Computed values

According to r2SCAN with HSE06 band edges, Pd incorporated on the Si sublattice in zircon-type hafnium orthosilicate (remark: the carriers may be the host's own; a charge may not be stable) has a highest stable charge of 2 e.